We ran LDA on Sn substituting for Zn in zinc-blende ZnS (F-43m) (1 in 16) (remark: doubtful: it includes the strain energy of another functional's geometry) and found that its substitutional energy is 2.30 eV.